Q: What does HSE06 give for P on Si's site next to Ti on Si's site in β-Si3N4 [P63/m] (charge -2, spin 1/2, about C1 symmetry, nucleus: P with 3 N at 1.66 to 1.77 Å, part of the defect, 3.25 Å from the atom with the most spin) (remark: the isotropic part lacks core polarization)?
A: The ³¹P A-tensor principal component of least magnitude is 36.1 MHz, the ³¹P hyperfine parameter Ayy (principal value of intermediate magnitude) is 36.9 MHz and the ³¹P A-tensor principal component of greatest magnitude is 55.3 MHz.

Task: estimate the HSE06 result for the (Al_Zr–F_O) defect complex in monoclinic ZrO2 [No. 14] (charge +1, spin 1/2, on the O site with 3 Zr at a mean 2.09 Å, about C1 symmetry, nucleus: O with 3 Zr at 2.13 to 2.24 Å and 1 O at 2.38 Å, with the most spin) (remark: a lower, rearranged state exists).
Answer: isotropic hyperfine parameter a for ¹⁷O -56.3 MHz, anisotropic ¹⁷O hyperfine coupling constant b (A∥ = a + 2b) -111 MHz, eQV_zz/h at the ¹⁷O nucleus -11.8 MHz, asymmetry parameter η 0.01, site spin magnetisation (Voronoi-cell integration) 0.717 electrons and s-orbital spin population in the atom's PAW sphere 0.012 electrons

Task: estimate the RPBE//r²SCAN+rVV10 result for the etch step (*CH2)2(*O)SiF + HF(g) + NH3(g) → (*CH2)2SiF2 + *OH + NH3(g) (HF breaking the Si-O back bond, with NH3 as the proton's relay; CH2 in place of two of the site's O neighbours) on single-silanol-terminated (101) surface of α-cristobalite SiO2 with a hydroxyl density of 4.9 nm⁻² (1.63 nm² cell) (remark: not checked against measurements; a better way to the gas may need less).
Answer: desorption energy E_des of the volatile product -0.14 eV

Q: What does r²SCAN+rVV10 give for CF2 adsorbed on Ge(100)-(2×1) with one SH and one H per dimer, all SH on the same side of the row (coverage 0.78 per nm², intact) (remark: at best metastable, as a reacted form is lower in r2SCAN+rVV10)?
A: The surface deformation energy is 0.03 eV, the E_def(adsorbate) is 0.00 eV, the adsorbate-surface interaction energy E_int at the adsorbed geometry is -0.29 eV, the E_ads,nl (nonlocal dispersion part of the adsorption energy) is -0.11 eV, the zero-point energy change upon adsorption (ΔZPE) is 0.03 eV and the highest adsorbate harmonic frequency is 1178 cm^-1.

Task: estimate the r²SCAN result for F interstitial near the amorphous HfO2/amorphous InGa3Zn2O8 interface (5.4 Å into the amorphous InGa3Zn2O8 from interface 1, bonded to 1 Ga at charge +1, bonded to 2 Zn at charge -1) (remark: one site in one model; a metastable level in HSE06; the glass itself may hold the carrier; includes a wider rearrangement of the stack; involves a charge at which the stack's own anions bond to each other; the defect moves or rebonds away from this site; the same calculation in HSE06 missed its lab check).
Answer: (+1/0) charge transition level above the a-InGa3Zn2O8 VBM 1.42 eV

Task: estimate the HSE06 on r²SCAN geometries result for a Zn atom (bonded to 4 O; 3.67 Å from the defect) at interstitial H (charge +1; as a hydroxyl; nearest metals Zn at 2.3 Å, Zn at 2.4 Å, Ga at 2.8 Å, Zn at 3.1 Å and Ga at 3.2 Å) in a-InGaZnO (In:Ga:Zn = 1:1:2) (remark: such values missed their lab check; a learned potential made the glass).
Answer: C_Q (e²qQ/h) of ⁶⁷Zn 30.5 MHz

Q: What does rev-vdW-DF2 give for the band of the bend of SiH bonded to three Si (the higher in wavenumber of 2 such; one mode per cell) beside the reacting site before the step SiH3CH3(g) → SiH2CH3* + H* (at two bonded surface atoms (bare Si and bare Si)) on otherwise H-passivated (110) surface of Si (1.3 nm² cell)?
A: The harmonic frequency ω is 626 cm^-1.

Task: estimate the r²SCAN result for the Co_Ga defect in ordered Ga0.25Al0.75P [No. 215] (an ordered alloy).
Answer: minimum Co–P interatomic distance in charge state +1 2.21 Å, off-centre displacement of the Co atom at charge +1 0.05 Å, minimum Co–P interatomic distance in charge state -1 2.30 Å and off-centre displacement of the Co atom at charge -1 0.00 Å

Task: estimate the HSE06 result for interstitial Ga near a-SiO2 on a-InGaZnO4, model 2 (0.5 Å into the amorphous InGaZnO4 from interface 2, bonded to 5 O at charge +3, bonded to 1 In + 3 O at charge +1, Fermi level at the VBM of amorphous InGaZnO4, against α-Ga) (remark: one site in one model; includes a wider rearrangement of the stack; the defect moves or rebonds away from this site; not converged with the cell's size; a hybrid's energy for a metal is a doubtful reference; not checked against measurements).
Answer: defect formation energy E_f for q = +2 -4.43 eV

Task: estimate the HSE06 result for the Re_Dy defect in Dy2O3 [No. 206] (on the 8a site with 6 O neighbours at a mean 2.28 Å) (remark: spin-orbit coupling matters here, and is left out; less sure for a partly filled d or f shell; the host's gap may be too narrow).
Answer: charge-state transition level (1+/0) referenced to the VBM 4.57 eV and donor ionization energy (1+/0) 0.89 eV

Task: estimate the HSE06 result for Te on O's site in alpha-Al2O3 [R-3c] (net spin 0 μB at charge +6 and 1 μB at charge +5) (remark: it has rearranged away from the named sites; the same atoms are lower as another defect; an unsure charge correction).
Answer: charge-state transition level (6+/5+) referenced to the VBM 1.39 eV and charge-state transition level (6+/5+) under the CBM 6.72 eV

Q: What does rev-vdW-DF2 give for Hf in place of one Ni atom 4.0 Å below the ferromagnetic Ni(111) surface?
A: The height h of Hf above the top atoms of the bare surface is -3.94 Å, the distance of Hf from the ideal lattice position is 0.07 Å, the d_min(Hf–Ni) is 2.51 Å, the Hf Bader charge is 1.38 e, the change in the slab's total magnetization is -3.9 μB and the greatest distance moved by a host atom is 0.16 Å.

Q: What does r²SCAN give for HfO2 [No. 29] (polar orthorhombic structure, axes b < c < a, in shear on (001) along [100], other stresses relaxed) (remark: past the peak, where the crystal may have given way)?
A: The true shear stress at a shear strain of 7.9% is 5.30 GPa.

Q: What does r²SCAN give for the (Be_Ga–In_Ga) defect complex in wurtzite GaN [No. 186] (charge -1)?
A: The Bader atomic charge at a single N site (distance to defect centre: 1.1 Å) is -1.71 e, the q_Bader(N) averaged over 2 atoms 2.4 Å from the defect center is -1.72 e, the q_Bader(N) averaged over 2 atoms 2.7 Å from the defect center is -1.61 e, the Bader atomic charge at a single Ga site (distance to defect centre: 2.8 Å) is 1.60 e, the Bader atomic charge at a single N site (distance to defect centre: 3.2 Å) is -1.73 e and the q_Bader(Ga) averaged over 2 atoms 3.5 Å from the defect center is 1.60 e.

Q: What does ωB97M-V/SMD//B3LYP-D4 give for the second transition structure in the reaction where the OH⁻ anion cleaves the Si–N bond of SiF3–N(SiH3)2 (a molecular model of silicon nitride) in water (no further explicit waters, etchant at 1 mol/L, associative path; at this point: Si-N breaks and H transfer)?
A: The WBI(Si–N_leaving) is 0.13, the IAO partial charge of the central Si is 2.07 e and the q_IAO(leaving N) is -1.37 e.

Q: What does harmonic transition-state theory on RPBE//rev-vdW-DF2 give for the dissociation step *CC(O)CCO → *CC(C)O + *CO on the (100) facet of Ir?
A: The log10 of the forward rate constant in s⁻¹ at 200 °C is 9.1, the log10 of the forward rate constant in s⁻¹ at 300 °C is 9.8, the log10 of the forward rate constant in s⁻¹ at 400 °C is 10.3 and the log10 of the reverse rate constant in s⁻¹ at 300 °C, per site at unit coverages is 1.6.

Q: What does ωB97M-V//r²SCAN+rVV10 give for the etch step *InF + F2(g) → *InF-F + F (on 1 P), where F is shared with In (F2 splitting its F-F bond; once the site has reacted with 1 F2) on bare InP(110) surface (1.47 nm² cell) (remark: not checked against measurements; a barrierless path may exist; a higher saddle may lie on the way; a lower path may exist; the saddle covers only a later part of the step; the saddle covers only part of the step)?
A: The reverse activation energy is 0.09 eV.

Q: What does binary-encounter-Bethe (BEB) theory on G0W0 levels//ωB97X-D3(BJ) give for gaseous GaMe(CF3) (name: methyl(trifluoromethyl)gallium) (remark: not checked against measurements)?
A: The electron energy at which the ionization cross section peaks is 95 eV.

Task: estimate the result of a collision-limit estimate on r²SCAN-D4//PBE0-D3(BJ) for the gas-phase reaction Hf(OMe)4 → Hf(OMe)3 + OMe (remark: not checked against measurements).
Answer: upper limit of log10 k∞ (k∞ in s⁻¹) at 200 °C -30.7, upper limit of log10 k∞ (k∞ in s⁻¹) at 300 °C -21.7 and upper limit of log10 k∞ (k∞ in s⁻¹) at 400 °C -15.5

Task: estimate the transition-state theory with Eckart tunneling on ωB97M-V//ωB97X-D3(BJ) result for the gas-phase ligand exchange WOCl4 + GeH4 → WH(O)Cl3 + GeH3Cl (remark: not checked against measurements; part of the path wasn't followed, so the barrier may be higher).
Answer: common logarithm of the limiting high-pressure reaction probability per collision at 100 °C -16.9, common logarithm of the limiting high-pressure reaction probability per collision at 200 °C -14.2, common logarithm of the limiting high-pressure reaction probability per collision at 300 °C -12.3 and common logarithm of the limiting high-pressure reaction probability per collision at 400 °C -11.0

Q: What does harmonic transition-state theory on optB88-vdW//rev-vdW-DF2 give for SiH2Cl2(ads) → SiHCl2(ads) + H(ads) on Ni-terminated δ-Ni2Si(100) (axes b < a < c), Cl-precovered at 5.7 nm⁻² (1.05 nm² cell) (remark: the same calculation in rev-vdW-DF2 missed its lab check on clean surfaces' barriers)?
A: The log10 of the reactive uptake coefficient at 300 °C, excluding site blocking by the layer is 0.0.

Q: What does r²SCAN give for Cd on Ni's site in NiSi2 [Fm-3m] (remark: not checked against measurements)?
A: The dissolution energy of Cd with elemental bulk Cd and Ni as reference states is 5.41 eV.

Q: What does PBE0-D3(BJ)/SMD//B3LYP-D4 give for water-induced Ge–Si bond scission in aqueous GeH2F-SiH3 (a molecular model of SiGe) (3 further explicit waters, in pure water, an alternative to the lowest path found, associative path) (remark: this method missed its lab check; rough, as a constrained structure stands in for a saddle; ωB97M-V's barriers for Ge and SiGe are far above those from measured etch rates)?
A: The ΔG‡ at 25 °C (maximum rise in G from the reactants or any prior minimum) is 159.4 kJ/mol.

Q: What does optB88-vdW//rev-vdW-DF2 give for the reaction SiHSiH* → 2 SiH* on Rh(100) (remark: the same calculation in rev-vdW-DF2 missed its lab check; an adsorbate has partly split)?
A: The energy barrier for the surface reaction from the adsorbed initial state is 1.05 eV.